Computed values

Within r2SCAN+rVV10, the reaction SiH2Cl2(g) → SiH2Cl* + Cl* (dissociative adsorption) at the two atoms of one dimer (bare Si and bare Si) on otherwise Cl-terminated Si(001)-(2×1) (2.36 nm² cell) is found to have a R(Si-Si) in the transition-state geometry, new bond of 2.79 Å, a d(Cl–Si) at the TS (bond formed) of 2.23 Å, a transition-state interatomic distance of the Si–Cl bond broken in the reaction of 2.30 Å and a lower bound on the imaginary frequency of the transition state of 85 cm-1. tetragonal (P42/nmc) Hf0.5Zr0.5O2 with Bi on 18.8% of the cation sites and compensating vacancies on 4.69% of the O sites (stress-free, one quasi-random Hf13Zr13Bi6O61 cell) was studied in r2SCAN+rVV10 (remark: not checked against measurements; the tetragonal cell is distorted, and is tetragonal only on average), where its BH equals 159 GPa and its polycrystalline shear modulus in the Hill approximation equals 71 GPa. Within HISS + one-dimensional multiphonon theory with HSE06 coupling, a Pd_Al center in alpha-Al2O3 (#167) (net spin 2 μB at charge -1 and 1 μB at charge -2) (remark: the carrier changes its orbital on the way; from an extrapolated curve; such values missed their lab check badly, and real capture can be far faster) is found to have a direct multiphonon-emission cross section for conduction-band electron capture at room temperature, q = -1 of 1.9e-21 cm². the MoO2Br2 + SiH3 → MoO2Br + SiH3Br reaction with all species adsorbed on Si-terminated Mo3Si(110) was studied in rev-vdW-DF2 (remark: close to its periodic image, so may depend on the cell's size; a lower path, on which other bonds change too, may exist), where its Mo–Br distance in the transition state, breaking bond equals 4.72 Å, its transition-state Br–Si distance for the bond being formed equals 2.93 Å, its abs(ν_imag) at the TS, rigid slab equals 42 cm-1, its q_Bader(ads) at the TS equals -3.02 e and its ZPVE correction to the forward barrier height equals -0.01 eV.